Calculated properties

HSE06 gives the (110) surface of W5As4 (I4/m) (20.3 Å film) a computed band gap of 0.0 eV.
SOGGA gives monoclinic ordered Bi3Sb2Se0.5S0.5 (C2/m, no. 12) a computed band gap of 0.0 eV.
mBEEF gives a (110)-oriented film of GaNi2Mg (approximately 8 Å thick) a computed band gap of 0.0 eV.
HSE06 gives a (11-20)-oriented film of TlLi2AsI6 (thickness t ≈ 11 Å (ordered-cell indices), Cl substitution at the outermost I sites) (remark: doubtful: a label or description may not fit the structure that was computed) a computed band gap of 2.5 eV.
HSE06 predicts that orthorhombic V5Si (100) (Cmmm, no. 65) (slab thickness = 8.1 Å) has a computed band gap of 0.0 eV.
MN12-SX predicts that monoclinic VTaZnO6 (Cm, no. 8) has a computed band gap of 3.8 eV.
HSE06 predicts that the (001) surface of Rb2HgGeSe4 (I-42m) (6.9 Å film) has a computed band gap of 1.2 eV.
HISS gives a (100)-oriented film of AlGa2MgCa (around 11 angstroms thick, outermost aluminum swapped out for tin) a computed band gap of 0.0 eV.
vdW-DF3-opt1 gives orthorhombic Al4Pt2TaTi (Pmm2, no. 25) a computed band gap of 0.0 eV.
vdW-DF3-opt1 predicts that triclinic Cu3Au2Pt2 (100) (P-1, no. 2) (slab thickness = 8.1 Å) has a computed band gap of 0.0 eV.
HSE06 gives rhombohedral ordered Mg0.25Zn0.75Rh (11-20) (R-3m, no. 166) (slab thickness = 6.4 Å) a computed band gap of 0.0 eV.
HSE06 gives orthorhombic CrInO3 (001) (Pnma, no. 62) (slab thickness = 5.2 Å) (remark: not the ground state) a computed band gap of 2.1 eV.
HSE06 predicts that Ga5ScN6 (Pmm2) has a computed band gap of 3.2 eV.
PBEsol predicts that tetragonal CdZr (P4/nmm, no. 129) has a computed band gap of 0.0 eV.
HSE06 predicts that the (11-20) surface of Hf4AlC2Se (P-6m2) (8.3 Å film) has a computed band gap of 0.0 eV.
HISS+SOC gives the (110) surface of CaMgAu2 (P4/mmm) (9.7 Å film) a computed band gap of 0.0 eV.